Formula  Symmetry  Theory  Result
monoclinic C8H13N3O5  P21  r²SCAN+rVV10  conduction-band effective mass at 11° from [101] 7.3 m₀; electron effective mass along the b axis 17 m₀; conduction-band effective mass at 13° from [10−1] 17 m₀
tetragonal ordered RbMg0.5Cd0.5Bi  P-4m2  r²SCAN+rVV10  me* in the ab plane 0.059 m₀; electron effective mass along the c axis 0.17 m₀
triclinic C16H16ClNO2  P-1  r²SCAN+rVV10  a-axis electron effective mass 4.9 m₀
SrMgTe2  R-3m  r²SCAN+rVV10  me* in the ab plane 0.49 m₀; electron effective mass along the c axis 0.30 m₀
trigonal Tb2CBrCl  P3m1  r²SCAN+rVV10  me* in the ab plane 0.34 m₀; electron effective mass along the c axis 2.1 m₀
monoclinic C14H12BBrN2O2  C2/m  r²SCAN+rVV10  electron effective mass along the b axis 7.7 m₀
monoclinic Sr3Co2RhO9  C2  r²SCAN+U  electron effective mass along the b axis 0.47 m₀; a-axis electron effective mass 15 m₀
monoclinic Na3AlH6  P21/c  r²SCAN  electron effective mass along the b axis 0.41 m₀; electron effective mass at 15° from the normal to the ab plane 0.46 m₀; effective mass mn* for electrons 15° away from the a axis 0.51 m₀
VCl3  P-1  r²SCAN+U+rVV10  conduction-band effective mass at 4° from [10−1] 6.6 m₀; me* at 16° from the (010) plane normal 20 m₀; conduction-band effective mass at 4° from [111] 46 m₀
monoclinic PdGeSeS2  C2/m  r²SCAN+rVV10  electron effective mass along the b axis 0.31 m₀; electron effective mass at 3° from the normal to the ab plane 0.37 m₀; effective mass mn* for electrons 3° away from the a axis 1.7 m₀
trigonal Tl4Nb2O7  P-3m1  r²SCAN+rVV10  me* in the ab plane 0.41 m₀; electron effective mass along the c axis 0.60 m₀
LaRhSe3  Pnma  r²SCAN  electron effective mass along the b axis 0.50 m₀; electron effective mass along the c axis 0.65 m₀; a-axis electron effective mass 1.5 m₀
monoclinic BiGaRh2S6  P21/m  r²SCAN  electron effective mass along the b axis 0.52 m₀; conduction-band effective mass at 3° from [101] 0.74 m₀; conduction-band effective mass at 9° from [10−1] 8.4 m₀
triclinic MnVF6  P-1  r²SCAN+U  effective mass mn* for electrons 15° away from the a axis 5.7 m₀; conduction-band effective mass at 14° from [01−1] 15 m₀
triclinic ordered Ba2SiTe2.5Se1.5  P1  r²SCAN+rVV10  me* (3° from [001]) 0.37 m₀; a-axis electron effective mass 0.69 m₀; me* at 3° from the (010) plane normal 7.6 m₀
orthorhombic ordered AgGe0.5Si0.5Te2  Fmm2  r²SCAN+rVV10  a-axis electron effective mass 0.15 m₀; electron effective mass along the b axis 0.29 m₀; electron effective mass along the c axis 0.38 m₀
orthorhombic Cs7Au5O2  Immm  r²SCAN  electron effective mass along the b axis 0.34 m₀; a-axis electron effective mass 0.45 m₀; electron effective mass along the c axis 0.59 m₀
tetragonal Cs2SnI2Cl4  I4/mmm  r²SCAN+rVV10  me* in the ab plane 0.58 m₀; electron effective mass along the c axis 0.28 m₀
orthorhombic Sr2CmO4  Pbam  r²SCAN  electron effective mass along the b axis 2.1 m₀; electron effective mass along the c axis 4.0 m₀; a-axis electron effective mass 6.5 m₀
MoAs2O7  P21/c  r²SCAN+U+rVV10  electron effective mass along the b axis 1.0 m₀; a-axis electron effective mass 4.8 m₀
triclinic C12H11CdCl2N5O3  P-1  r²SCAN+rVV10  me* at 20° from the (010) plane normal 13 m₀; effective electron mass at 29° to the a* axis 37 m₀; conduction-band effective mass at 11° from [101] 45 m₀
triclinic SbPS  P1  r²SCAN+rVV10  effective electron mass along a direction 9° from [010] 0.19 m₀; conduction-band effective mass at 29° from [10−1] 0.63 m₀; conduction-band effective mass at 14° from [111] 1.2 m₀
monoclinic ZrSi2O6  C2/c  r²SCAN  me* (3° from [001]) 4.4 m₀; electron effective mass along the b axis 9.7 m₀; effective electron mass at 3° to the a* axis 20 m₀
BaTm6Ge7O24  P21/m  r²SCAN  effective electron mass at 6° to the a* axis 0.44 m₀; electron effective mass along the b axis 0.45 m₀; me* (6° from [001]) 0.48 m₀